Simulation summary

When amorphous InGaZnO4 with one O atom replaced by N (at an O site originally bonded to In at 2.06 Å, Zn at 2.16 Å, In at 2.21 Å, In at 2.24 Å) is calculated with HSE06 hybrid DFT (remark: a learned potential made the glass; not checked against measurements, and a related check on crystals missed; the RPA puts such levels lower in energy; one site in one model; includes a lasting rearrangement of the glass), the transition level below conduction band (+1/-1) is 1.33 eV.
We ran r2SCAN meta-GGA on amorphous indium zinc oxide (In:Zn = 1:2) with self-trapped holes forming a peroxide defect of charge +2 (on atoms within a few Å of an O site at the top of the valence band, originally bonded to Zn at 1.99 Å, In at 2.12 Å, In at 2.41 Å, Zn at 2.49 Å) (remark: a learned potential made the glass; not checked against measurements, and a related check on crystals missed; one site in one model; the holes would rather be in the valence band) and found that its transition level below conduction band (+2/0) is 1.09 eV and its transition level above valence band (+2/0) is -0.22 eV.
When the F dopant at the O site of amorphous In-Zn-O with cation ratio In:Zn = 1:1 (at an O site originally bonded to Zn at 1.93 Å, In at 2.11 Å, In at 2.13 Å, In at 2.62 Å) is calculated with r2SCAN meta-GGA (remark: a learned potential made the glass; not checked against measurements; one site in one model; in a larger cell the conduction band may take its electrons), the transition level below conduction band (+1/-1) is -1.58 eV.
We ran r2SCAN+rVV10 on W on B's site in free-standing monolayer h-BN (remark: the conduction band edge is a weakly bound state; such values missed their lab check) and found that its transition level below conduction band (+2/+1) is 6.71 eV, its transition level below conduction band (+1/0) is 4.25 eV and its transition level below conduction band (0/-1) is 0.64 eV.
We ran HISS on a molecule of O2 occupying an interstice of the amorphous Ga2O3 network (at a site beside a void where it rests at charge 0 as a triplet O2 molecule, with O bonded to no metal, and O bonded to no metal) (remark: a learned potential made the glass; not checked against measurements, and a related check on crystals missed; one site in one model) and found that its transition level below conduction band (0/-2) is 0.94 eV, its transition level below conduction band (0/-1) is 0.66 eV and its transition level below conduction band (-1/-2) is 1.22 eV.
When interstitial O in amorphous In-Ga-Zn-O with an In:Ga:Zn atomic ratio of 1:1:4 (at a site where it rests at charge 0 as a peroxide ion, with O bonded to Ga at 1.87 Å, Zn at 2.01 Å, and O bonded to In at 2.10 Å, Ga at 2.16 Å) is calculated with HSE06 (relaxed in HSE06) (remark: a learned potential made the glass; not checked against measurements, and a related check on crystals missed; the RPA puts such levels lower in energy; one site in one model; includes a lasting rearrangement of the glass), the transition level below conduction band (0/-2) is 1.62 eV.
When interstitial O in amorphous In-Ga-Zn-O with an In:Ga:Zn atomic ratio of 1:4:1 (at a site where it rests at charge 0 as a peroxide ion, with O bonded to Ga at 1.96 Å, In at 2.28 Å, and O bonded to Ga at 1.97 Å, Ga at 2.11 Å) is calculated with DD-PBE0 (remark: a learned potential made the glass; not checked against measurements, and a related check on crystals missed; a single hole may be bound too weakly; one site in one model), the transition level below conduction band (0/-1) is 0.82 eV, the transition level below conduction band (-1/-2) is 2.19 eV, the transition level above valence band (0/-1) is 3.19 eV and the transition level above valence band (-1/-2) is 1.83 eV.
We ran DD-PBE0 on O-vacancy defect in a-In-Ga-Zn-O of metal composition In:Ga:Zn = 2:1:2 (atomic) (161-atom sample no. 7) (remark: a learned potential made the glass; not checked against measurements; corrected for the glass's own relaxation) and found that its transition level below conduction band (+2/0, between each charge's most stable site) is 0.19 eV.
When the F dopant at the O site of amorphous Ga-Zn-O with cation ratio Ga:Zn = 5:1 (at an O site originally bonded to Ga at 1.85 Å, Ga at 1.85 Å, Ga at 1.89 Å) is calculated with HISS (remark: a learned potential made the glass; not checked against measurements; one site in one model; the ion has left its site, so it's more like an interstitial near a neutral vacancy; a lower form of another sort isn't counted), the transition level below conduction band (+1/-1) is 0.58 eV.
When the nitrogen-on-oxygen substitutional defect in amorphous indium-gallium-zinc oxide (In:Ga:Zn molar ratio of 10:1:1) (mean over sites) is calculated with r2SCAN meta-GGA (remark: a learned potential made the glass; not checked against measurements, and a related check on crystals missed; the RPA puts such levels lower in energy), the transition level below conduction band (+1/-1) is 0.27 eV.
When a V_O+2H complex in a-InZnO (In:Zn = 1:3) (mean over sites) is calculated with HSE06 (relaxed in HSE06) (remark: a learned potential made the glass; not checked against measurements; the RPA puts such levels lower in energy), the transition level below conduction band (+2/0) is -0.78 eV and the transition level below conduction band (+2/0, after any downhill hop at each charge) is -0.70 eV.
When the fluorine-on-oxygen substitutional defect in amorphous indium-gallium-zinc oxide (In:Ga:Zn molar ratio of 2:1:3) (at an O site originally bonded to Ga at 1.86 Å, Zn at 1.99 Å, Zn at 2.07 Å, In at 2.24 Å) is calculated with DD-PBE0 (remark: a learned potential made the glass; not checked against measurements; one site in one model), the transition level below conduction band (+1/-1) is -0.27 eV.